Calculations on AgIn₃Se₅ (C222₁, no. 20) with r2SCAN+rVV10 yield a calculated density of 5.55 g/cm^3, an E_hull (compound itself excluded from the hull) of 84 meV per atom and an E_coh per atom of 3.25 eV atom⁻¹.